First-principles data

Task: estimate the r2SCAN result for a W dopant on a Mo site (site 1 of 2) in TaMo$_{3}$N$_{4}$ (C2/m) (W doping level: 8.33%).
Answer: density of states N(E) averaged over approximately E$_{F}$ ± 0.4 eV 0.397 states/eV per atom